Relaxed structures from a DFT study of interstitial O near the interface of amorphous HfO2 on amorphous Al2O3

They can include metastable forms and reference structures, such as a clean host or a free molecule. Learned potentials proposed many of the starting structures, and made any amorphous part.

A periodic cell (Al52Hf40O159, charge +1, net moment 1 μB), relaxed in r2SCAN:
251
Lattice="11 0 0 0 11 0 0 0 23.3476" pbc="T T T"
Al 3.307 7.164 0.044
O 0.752 4.516 0.147
Hf 0.045 6.555 0.243
Hf 1.194 9.499 0.342
Hf 4.696 2.285 0.443
O 2.423 0.163 0.547
O 9.672 3.077 0.507
O 3.748 5.453 0.549
O 7.12 7.288 0.583
Hf 8.169 1.843 0.818
Hf 4.505 9.998 1.005
Hf 8.068 8.955 1.101
O 1.737 7.609 1.186
O 10.048 8.228 1.151
O 4.416 7.825 1.36
O 8.589 10.985 1.479
O 7.465 5.003 1.577
O 0.98 1.935 1.675
O 6.307 9.827 1.821
Hf 5.352 5.805 1.853
O 4.408 1.129 2.011
O 5.058 3.743 1.957
O 10.181 5.637 2.012
Hf 0.054 3.762 2.136
O 0.864 9.876 2.348
O 7.062 1.765 2.634
O 3.425 9.922 2.699
Hf 2.326 0.709 2.756
O 1.646 4.402 3.016
Hf 2.891 7.981 3.105
Hf 10.655 8.344 3.144
O 8.429 9.037 3.182
Hf 8.429 5.271 3.326
O 3.902 6.263 3.348
Hf 7.354 10.885 3.388
O 9.523 3.475 3.517
O 6.585 6.46 3.492
Hf 5.273 2.607 3.663
O 1.157 7.182 3.713
O 3.463 1.802 4.134
O 9.41 6.967 4.171
O 7.059 3.966 4.332
O 1.234 0.835 4.438
O 8.942 0.544 4.493
O 4.492 4.209 4.6
Hf 2.589 5.099 4.571
Hf 7.451 7.927 4.741
O 6.329 9.733 4.748
Hf 8.363 2.501 5.026
O 3.204 8.435 5.026
O 10.754 9.15 4.981
O 6.425 1.541 5.153
Hf 10.738 0.099 5.479
O 1.847 3.48 5.534
Hf 5.74 5.526 5.601
O 7.76 6.019 5.715
O 5.727 7.539 5.868
O 1.383 6.039 6.04
O 4.13 0.23 6.13
Hf 2.596 1.613 6.082
O 10.084 5.096 6.109
Hf 10.54 7.174 6.072
Hf 4.627 9.263 6.056
O 10.283 2.077 6.168
O 8.551 8.601 6.234
O 3.867 5.645 6.648
O 1.4 0.004 6.832
O 4.256 2.783 6.92
O 8.104 3.172 6.877
Hf 0.634 4.108 7.012
Hf 5.609 1.245 7.218
O 0.91 8.19 7.302
O 9.887 10.623 7.41
O 7.691 0.827 7.535
O 6.305 5.021 7.51
Hf 8.434 5.105 7.47
Hf 2.565 6.923 7.621
Hf 7.908 9.836 7.597
O 5.86 10.103 7.72
O 1.611 2.424 7.846
O 9.587 6.925 7.842
O 3.685 8.669 7.873
Hf 9.403 1.795 8.055
Hf 0.652 9.921 8.342
O 10.054 3.81 8.393
Hf 4.723 4.155 8.416
O 1.498 5.312 8.416
O 3.927 0.834 8.784
O 5.912 2.519 8.816
O 3.921 6.023 9.295
O 10.992 0.798 9.361
O 8.405 9.256 9.384
O 8.365 5.485 9.523
Hf 4.293 9.913 9.471
Hf 2.118 1.622 9.67
O 2.109 10.338 9.747
O 3.231 3.47 9.765
Hf 9.39 7.303 9.862
O 1.921 7.37 9.88
O 0.005 8.623 9.924
O 8.867 2.173 9.964
O 5.81 8.464 10.038
Hf 2.108 5.184 10.325
O 5.813 0.025 10.509
O 0.783 3.672 10.524
Hf 9.562 4.045 10.5
Hf 5.277 2.032 10.718
O 5.54 4.182 10.699
O 10.58 6.015 10.946
Hf 4.704 7.016 10.904
O 3.594 8.76 11.146
Hf 7.24 9.657 11.081
Hf 10.129 0.844 11.262
O 3.508 1.329 11.286
Hf 1.475 8.931 11.426
O 8.401 7.886 11.502
O 1.142 1.408 11.668
O 8.236 0.27 11.787
O 3.161 6.016 11.942
O 8.34 4.542 12.039
Al 6.574 4.622 12.033
O 6.232 6.439 12.047
O 10.074 2.699 12.113
O 10.864 10.085 12.082
O 6.828 2.454 12.243
Al 0.783 3.161 12.24
Al 10.719 6.28 12.731
Al 2.594 1.213 12.807
O 5.485 2.23 12.831
O 1.079 7.456 12.828
Al 7.518 7.318 12.988
O 6.808 9.072 12.977
O 0.606 4.784 13.052
O 2.031 10.344 13.135
Al 8.101 1.41 13.291
O 2.186 2.954 13.324
O 9.097 6.375 13.582
Al 2.733 6.609 13.615
O 9.757 0.73 13.713
O 6.634 4.632 13.839
Al 0.243 10.644 13.839
O 3.913 0.707 13.927
Al 8.403 4.583 13.986
O 3.488 8.193 13.984
O 6.889 0.563 14.337
O 8.615 2.836 14.316
Al 3.408 9.964 14.283
O 4.372 5.939 14.449
Al 5.343 1.452 14.602
Al 6.8 9.792 14.594
Al 1.51 4.069 14.662
O 0.879 1.172 14.791
O 6.755 7.303 14.75
Al 10.206 2.12 14.901
Al 4.895 7.594 15.001
Al 5.436 4.732 15.097
O 1.942 5.813 15.054
O 5.138 9.533 15.207
O 10.776 9.64 15.214
O 10.814 3.822 15.313
O 5.149 3.022 15.413
O 8.173 9.257 15.58
O 8.425 5.218 15.802
O 2.82 10.545 15.845
Al 8.192 7.363 15.896
Al 2.184 1.243 16.01
O 2.338 3.124 15.97
O 9.961 7.108 16.22
O 9.679 1.231 16.339
Al 9.321 10.435 16.33
Al 10.218 5.19 16.423
O 5.146 0.848 16.549
Al 0.051 8.469 16.513
O 4.363 7.48 16.688
Al 2.217 6.235 16.797
O 5.888 4.984 16.883
Al 4.316 10.268 16.891
Al 5.471 2.482 17.087
O 1.625 7.917 17.151
Al 7.641 4.656 17.325
O 0.692 5.503 17.346
O 7.217 2.843 17.36
O 7.39 7.267 17.51
O 7.991 0.025 17.594
Al 8.53 1.692 17.563
O 10.32 9.71 17.635
O 2.538 1.493 17.723
Al 2.546 3.344 17.742
O 3.205 5.168 17.832
Al 5.656 7.734 17.829
O 9.57 4.347 17.916
O 5.608 9.503 17.977
O 3.062 10.058 18.253
O 4.423 3.153 18.39
Al 4.913 5.041 18.424
Al 2.155 8.659 18.676
Al 7.004 10.223 18.764
O 1.181 3.534 18.917
Al 0.168 5.045 19.028
O 9.132 2.07 19.144
O 7.628 5.145 19.06
O 5.335 6.652 19.17
Al 10.703 10.382 19.234
Al 2.695 0.497 19.269
Al 8.036 6.966 19.276
O 0.868 0.638 19.547
O 9.759 6.854 19.504
Al 8.825 3.859 19.587
O 7.71 8.844 19.566
O 0.697 8.991 19.651
O 1.146 6.25 19.953
O 3.065 7.928 19.967
O 6.709 0.461 20.071
Al 1.009 2.317 20.191
O 5.349 4.47 20.233
O 2.765 2.009 20.266
Al 3.987 3.232 20.378
Al 0.034 7.557 20.446
O 9.453 10.798 20.385
Al 8.273 1.311 20.542
O 10.288 4.229 20.534
O 3.776 10.665 20.586
Al 2.701 6.32 20.8
O 7.849 3.075 20.876
Al 5.721 6.108 20.978
O 7.289 6.956 21.02
O 2.994 4.54 21.135
Al 3.986 8.9 21.163
Al 5.298 0.315 21.266
Al 7.267 8.687 21.27
O 5.08 2.262 21.414
O 5.685 9.382 21.519
Al 6.388 3.503 21.656
O 4.332 6.979 21.737
O 0.489 2.42 21.904
Al 9.551 10.644 22.136
O 0.079 8.094 22.16
O 8.478 1.024 22.312
Al 10.38 3.876 22.346
O 6.364 5.106 22.417
O 1.942 6.358 22.44
O 8.409 9.324 22.454
O 9.441 5.542 22.716
O 3.128 8.972 22.803
Al 2.509 4.566 22.909
O 0.09 10.965 22.884
O 5.183 0.391 23.045
O 2.83 2.8 23.236
Al 1.349 1.553 23.282
O 6.625 2.732 23.308
Al 7.766 5.752 23.309

A periodic cell (Al52Hf40O159, charge +1, net moment 1 μB), relaxed in r2SCAN:
251
Lattice="11 0 0 0 11 0 0 0 23.3476" pbc="T T T"
Al 3.308 7.164 0.044
O 0.754 4.516 0.148
Hf 0.047 6.555 0.243
Hf 1.196 9.499 0.343
Hf 4.697 2.285 0.444
O 2.425 0.163 0.548
O 9.674 3.078 0.508
O 3.75 5.453 0.548
O 7.124 7.289 0.584
Hf 8.171 1.843 0.818
Hf 4.507 9.998 1.004
Hf 8.071 8.956 1.101
O 1.74 7.608 1.186
O 10.052 8.231 1.151
O 4.418 7.825 1.36
O 8.592 10.986 1.48
O 7.466 5.003 1.577
O 0.982 1.935 1.676
O 6.31 9.828 1.819
Hf 5.353 5.805 1.853
O 4.41 1.131 2.012
O 5.059 3.743 1.957
O 10.183 5.639 2.012
Hf 0.056 3.763 2.136
O 0.87 9.873 2.35
O 7.065 1.766 2.635
O 3.43 9.923 2.7
Hf 2.328 0.71 2.757
O 1.647 4.402 3.018
Hf 2.892 7.983 3.104
Hf 10.657 8.342 3.144
O 8.431 9.037 3.181
Hf 8.43 5.271 3.325
O 3.903 6.264 3.348
Hf 7.357 10.885 3.387
O 9.524 3.476 3.517
O 6.586 6.461 3.492
Hf 5.274 2.608 3.663
O 1.16 7.181 3.714
O 3.465 1.802 4.136
O 9.411 6.967 4.172
O 7.061 3.967 4.332
O 1.235 0.836 4.438
O 8.944 0.545 4.494
O 4.493 4.209 4.601
Hf 2.591 5.103 4.573
Hf 7.451 7.927 4.741
O 6.33 9.734 4.747
Hf 8.365 2.502 5.026
O 3.205 8.438 5.026
O 10.755 9.15 4.981
O 6.426 1.543 5.155
Hf 10.739 0.099 5.479
O 1.85 3.482 5.535
Hf 5.739 5.527 5.602
O 7.76 6.021 5.717
O 5.729 7.542 5.869
O 1.38 6.04 6.04
O 4.131 0.232 6.132
Hf 2.598 1.615 6.083
O 10.082 5.095 6.11
Hf 10.538 7.174 6.073
Hf 4.629 9.264 6.055
O 10.284 2.078 6.168
O 8.553 8.601 6.234
O 3.865 5.655 6.639
O 1.402 0.005 6.833
O 4.259 2.785 6.926
O 8.104 3.172 6.878
Hf 0.634 4.108 7.012
Hf 5.612 1.246 7.216
O 0.909 8.191 7.302
O 9.889 10.623 7.41
O 7.693 0.826 7.534
O 6.303 5.022 7.511
Hf 8.434 5.105 7.47
Hf 2.565 6.923 7.62
Hf 7.91 9.836 7.598
O 5.862 10.103 7.72
O 1.611 2.424 7.847
O 9.586 6.925 7.843
O 3.685 8.671 7.872
Hf 9.405 1.795 8.055
Hf 0.654 9.921 8.342
O 10.054 3.81 8.393
Hf 4.731 4.151 8.429
O 1.496 5.314 8.416
O 3.928 0.834 8.787
O 5.916 2.515 8.821
O 3.923 6.023 9.295
O 10.993 0.798 9.362
O 8.407 9.255 9.385
O 8.365 5.484 9.524
Hf 4.293 9.912 9.469
Hf 2.12 1.623 9.67
O 2.11 10.338 9.748
O 3.226 3.473 9.766
Hf 9.391 7.303 9.862
O 1.922 7.373 9.88
O 0.007 8.622 9.925
O 8.867 2.172 9.964
O 5.811 8.463 10.038
Hf 2.106 5.185 10.324
O 5.815 0.022 10.511
O 0.78 3.674 10.526
Hf 9.562 4.044 10.501
Hf 5.283 2.023 10.722
O 5.542 4.179 10.696
O 10.58 6.015 10.947
Hf 4.702 7.018 10.904
O 3.595 8.762 11.147
Hf 7.242 9.654 11.082
Hf 10.13 0.844 11.262
O 3.51 1.332 11.288
Hf 1.477 8.931 11.426
O 8.401 7.885 11.503
O 1.143 1.409 11.667
O 8.236 0.268 11.788
O 3.16 6.016 11.942
O 8.34 4.541 12.039
Al 6.574 4.622 12.031
O 6.231 6.437 12.046
O 10.073 2.697 12.114
O 10.865 10.085 12.082
O 6.829 2.452 12.245
Al 0.782 3.161 12.242
Al 10.719 6.28 12.732
Al 2.595 1.214 12.808
O 5.487 2.231 12.834
O 1.079 7.456 12.828
Al 7.517 7.316 12.988
O 6.808 9.07 12.977
O 0.603 4.784 13.054
O 2.031 10.344 13.136
Al 8.103 1.409 13.292
O 2.185 2.955 13.324
O 9.096 6.375 13.583
Al 2.732 6.608 13.615
O 9.758 0.729 13.716
O 6.633 4.631 13.838
Al 0.243 10.643 13.84
O 3.914 0.707 13.928
Al 8.402 4.582 13.986
O 3.488 8.192 13.985
O 6.89 0.561 14.338
O 8.616 2.835 14.317
Al 3.409 9.964 14.283
O 4.372 5.939 14.45
Al 5.344 1.451 14.604
Al 6.801 9.79 14.595
Al 1.51 4.069 14.663
O 0.88 1.172 14.792
O 6.755 7.302 14.751
Al 10.206 2.12 14.902
Al 4.895 7.593 15.002
Al 5.436 4.731 15.097
O 1.943 5.813 15.055
O 5.138 9.533 15.208
O 10.777 9.639 15.215
O 10.815 3.82 15.315
O 5.15 3.021 15.414
O 8.174 9.256 15.581
O 8.425 5.217 15.803
O 2.821 10.545 15.845
Al 8.193 7.361 15.896
Al 2.185 1.243 16.01
O 2.339 3.124 15.971
O 9.963 7.106 16.22
O 9.681 1.23 16.34
Al 9.322 10.435 16.33
Al 10.219 5.189 16.423
Al 0.052 8.468 16.513
O 5.147 0.848 16.55
O 4.364 7.48 16.689
Al 2.218 6.235 16.798
O 5.888 4.984 16.884
Al 4.317 10.267 16.891
Al 5.472 2.482 17.088
O 1.625 7.917 17.152
Al 7.641 4.656 17.325
O 0.693 5.502 17.347
O 7.218 2.843 17.361
O 7.391 7.267 17.51
O 7.991 0.024 17.594
Al 8.531 1.692 17.564
O 10.32 9.709 17.635
O 2.54 1.492 17.724
Al 2.546 3.343 17.743
O 3.206 5.168 17.832
Al 5.657 7.734 17.829
O 9.571 4.347 17.917
O 5.609 9.503 17.977
O 3.063 10.058 18.253
O 4.424 3.153 18.391
Al 4.914 5.04 18.425
Al 2.157 8.659 18.677
Al 7.005 10.223 18.764
O 1.183 3.534 18.918
Al 0.17 5.044 19.029
O 9.133 2.07 19.144
O 7.629 5.145 19.061
O 5.336 6.652 19.17
Al 10.704 10.381 19.234
Al 2.696 0.497 19.269
Al 8.037 6.966 19.276
O 0.87 0.637 19.548
O 9.76 6.854 19.504
Al 8.826 3.859 19.588
O 7.71 8.844 19.566
O 0.699 8.991 19.651
O 1.148 6.25 19.953
O 3.066 7.928 19.967
O 6.71 0.461 20.071
Al 1.011 2.316 20.192
O 5.35 4.47 20.234
O 2.766 2.008 20.266
Al 3.989 3.232 20.378
Al 0.035 7.557 20.445
O 9.454 10.798 20.385
Al 8.275 1.311 20.543
O 10.289 4.23 20.535
O 3.778 10.664 20.586
Al 2.703 6.32 20.8
O 7.851 3.075 20.877
Al 5.722 6.109 20.978
O 7.291 6.957 21.02
O 2.995 4.54 21.134
Al 3.988 8.9 21.164
Al 5.3 0.316 21.266
Al 7.269 8.687 21.27
O 5.081 2.262 21.414
O 5.687 9.382 21.52
Al 6.389 3.504 21.656
O 4.333 6.979 21.737
O 0.49 2.419 21.904
Al 9.553 10.645 22.136
O 0.081 8.093 22.16
O 8.48 1.024 22.313
Al 10.381 3.876 22.347
O 6.366 5.107 22.417
O 1.944 6.358 22.439
O 8.412 9.324 22.453
O 9.442 5.542 22.717
O 3.13 8.973 22.803
Al 2.51 4.566 22.909
O 0.092 10.965 22.885
O 5.184 0.392 23.045
O 2.831 2.8 23.236
Al 1.351 1.553 23.283
O 6.626 2.732 23.309
Al 7.768 5.752 23.309

A periodic cell (Al52Hf40O159, charge +1, net moment 1 μB), relaxed in r2SCAN:
251
Lattice="11 0 0 0 11 0 0 0 23.3476" pbc="T T T"
Al 7.807 5.738 -0.002
Al 3.329 7.159 0.045
O 0.769 4.515 0.147
Hf 0.076 6.559 0.22
Hf 1.194 9.501 0.363
O 2.428 0.169 0.545
Hf 4.709 2.299 0.463
O 9.686 3.101 0.528
O 3.78 5.449 0.547
O 7.134 7.251 0.645
Hf 8.185 1.855 0.816
Hf 4.541 9.993 0.981
O 10.093 8.243 1.127
Hf 8.103 8.937 1.08
O 1.723 7.597 1.237
O 4.439 7.817 1.35
O 8.6 10.982 1.443
O 7.531 4.975 1.603
O 0.988 1.937 1.677
Hf 5.421 5.809 1.831
O 6.338 9.803 1.797
O 4.446 1.125 2.014
O 5.104 3.749 1.971
O 10.274 5.705 2.044
Hf 0.101 3.773 2.134
O 0.902 9.841 2.372
O 7.106 1.769 2.646
Hf 2.357 0.701 2.737
O 3.466 9.923 2.672
O 1.711 4.381 3.005
Hf 2.992 7.984 3.117
Hf 10.786 8.177 3.095
O 8.496 9.021 3.143
Hf 7.402 10.87 3.343
Hf 8.479 5.273 3.362
O 4.017 6.277 3.369
O 9.58 3.49 3.522
O 6.651 6.485 3.482
Hf 5.303 2.609 3.688
O 1.32 7.056 3.78
O 3.471 1.813 4.101
O 9.51 6.961 4.187
O 7.111 3.972 4.327
O 8.989 0.503 4.445
O 1.273 0.806 4.424
O 4.513 4.225 4.582
Hf 2.608 5.147 4.553
Hf 7.565 7.973 4.729
O 6.412 9.749 4.733
O 10.881 9.053 4.934
Hf 8.428 2.46 5.004
O 3.305 8.455 5.015
O 6.483 1.57 5.179
Hf 10.78 0.015 5.425
Hf 5.811 5.589 5.446
O 1.916 3.507 5.544
O 7.871 6.027 5.63
O 5.874 7.583 5.887
O 4.209 0.212 6.042
Hf 2.635 1.544 6.037
O 10.306 1.973 6.102
Hf 10.647 7.173 6.095
Hf 4.712 9.265 6.084
O 10.223 5.111 6.158
O 1.479 6.053 6.169
O 8.645 8.644 6.228
O 4.009 5.752 6.611
O 4.287 2.716 6.74
O 1.425 10.93 6.799
O 8.269 3.178 6.86
Hf 0.855 4.162 7.094
Hf 5.653 1.264 7.242
O 6.377 4.901 7.275
Hf 8.486 5.114 7.37
O 0.997 8.169 7.397
O 9.926 10.624 7.394
O 7.754 0.86 7.543
Hf 7.944 9.867 7.585
Hf 2.654 6.974 7.74
O 5.922 10.158 7.699
O 1.628 2.362 7.799
O 9.643 6.958 7.845
O 3.8 8.686 7.936
Hf 9.51 1.775 8.003
Hf 4.649 4.216 8.053
O 10.237 3.81 8.408
O 2.208 5.018 8.387
Hf 0.649 9.936 8.351
O 3.866 0.814 8.556
O 5.929 2.646 8.833
O 10.998 0.828 9.37
O 8.374 5.481 9.422
O 8.427 9.302 9.39
Hf 4.298 10.119 9.517
Hf 2.161 1.652 9.63
O 3.608 3.209 9.586
O 4.617 5.681 9.558
O 2.08 10.397 9.723
Hf 9.395 7.351 9.846
O 8.903 2.204 9.921
O 2.528 7.051 9.865
O 0.071 8.579 9.944
O 5.797 8.639 10.046
Hf 9.59 4.091 10.321
O 5.867 0.179 10.418
O 1.222 3.688 10.515
Hf 2.815 4.925 10.467
Hf 5.289 2.265 10.767
Hf 4.526 7.323 10.786
O 10.392 5.956 10.985
Hf 7.233 9.765 11.059
O 3.594 1.218 11.184
O 3.539 9.067 11.239
Hf 10.147 0.99 11.282
O 6.727 4.292 11.373
O 8.282 7.866 11.447
Hf 1.436 9.028 11.412
O 1.186 1.444 11.666
O 8.259 0.361 11.768
O 4.354 3.891 11.815
O 7.966 4.269 11.82
O 10.184 2.965 11.984
O 3.33 6.146 12.14
O 10.9 10.173 12.08
Al 0.919 3.237 12.207
O 5.899 6.662 12.193
O 6.344 2.034 12.616
Al 2.683 1.178 12.732
Al 10.677 6.206 12.703
Al 5.201 5.117 12.767
O 0.964 7.495 12.795
Al 7.396 7.36 12.921
O 6.855 9.166 12.986
O 0.789 4.865 13.064
O 2.043 10.425 13.248
Al 8.008 1.396 13.277
O 2.186 2.866 13.417
O 8.972 6.16 13.423
O 9.828 0.892 13.586
Al 2.462 6.737 13.583
O 4.154 0.645 13.684
Al 0.259 10.734 13.868
O 6.465 4.521 13.963
Al 5.547 1.573 14.132
Al 8.207 4.586 14.064
O 3.428 8.172 14.063
O 8.589 2.877 14.204
Al 3.524 10.012 14.295
O 4.45 5.71 14.418
O 6.968 0.526 14.527
Al 1.538 4.106 14.684
O 6.736 7.295 14.716
Al 6.783 9.76 14.652
O 0.81 1.196 14.95
Al 10.182 2.174 14.887
Al 4.854 7.49 14.97
O 1.981 5.867 15.086
O 10.724 9.663 15.175
O 10.814 3.862 15.295
Al 5.369 4.494 15.335
O 5.13 9.473 15.259
O 5.182 2.699 15.513
O 8.144 9.207 15.646
O 8.374 5.207 15.82
O 3.054 10.817 15.819
Al 8.148 7.348 15.911
O 2.381 3.218 16.013
Al 2.166 1.357 16.055
O 9.939 7.101 16.143
O 9.557 1.25 16.266
Al 10.224 5.21 16.423
Al 9.261 10.44 16.362
Al 0.023 8.482 16.474
O 4.269 7.231 16.627
Al 2.291 6.281 16.828
O 5.84 4.902 16.984
Al 4.289 10.286 17.047
O 1.597 7.947 17.141
Al 5.508 2.303 17.277
O 0.706 5.535 17.345
O 7.224 2.859 17.421
Al 7.635 4.691 17.396
O 5.352 0.621 17.548
O 7.326 7.14 17.49
O 8 0.004 17.633
Al 8.512 1.678 17.586
O 10.328 9.721 17.611
O 2.522 1.552 17.758
Al 2.534 3.388 17.805
Al 5.566 7.553 17.788
O 9.56 4.403 17.932
O 3.178 5.163 17.93
O 5.46 9.259 17.979
O 2.919 10.073 18.233
O 4.405 3.145 18.466
Al 4.88 4.957 18.535
Al 6.735 10.323 18.636
Al 2.074 8.66 18.702
O 1.142 3.541 18.936
Al 0.155 5.055 19.023
O 7.616 5.153 19.13
O 9.153 2.069 19.151
O 5.285 6.58 19.197
Al 10.662 10.39 19.227
Al 2.665 0.515 19.278
Al 7.977 7.025 19.286
O 0.831 0.649 19.534
O 9.7 6.931 19.497
O 7.565 8.912 19.466
Al 8.812 3.856 19.617
O 0.644 9.005 19.674
O 1.098 6.267 19.974
O 3.033 7.933 19.962
O 6.683 0.446 20.112
Al 0.962 2.314 20.2
O 2.717 2.001 20.313
O 5.336 4.448 20.318
Al 3.952 3.209 20.439
O 9.436 10.785 20.399
Al 8.258 1.28 20.536
O 10.272 4.243 20.55
Al 10.98 7.574 20.457
O 3.767 10.659 20.559
Al 2.676 6.325 20.797
O 7.821 3.046 20.863
Al 5.73 6.119 21.009
O 7.253 7.037 21.011
O 2.959 4.545 21.136
Al 7.233 8.785 21.189
Al 3.965 8.9 21.162
Al 5.275 0.324 21.279
O 5.058 2.257 21.454
O 5.642 9.397 21.576
Al 6.383 3.506 21.666
O 4.32 6.981 21.733
O 0.471 2.418 21.918
Al 9.549 10.648 22.149
O 0.087 8.097 22.162
O 8.499 1.044 22.314
Al 10.387 3.877 22.358
O 6.413 5.122 22.432
O 8.391 9.326 22.427
O 1.955 6.367 22.457
O 9.463 5.547 22.727
O 3.113 8.963 22.813
Al 2.523 4.568 22.921
O 0.095 10.962 22.894
O 5.191 0.411 23.055
O 2.837 2.804 23.246
Al 1.352 1.552 23.283
O 6.637 2.743 23.314
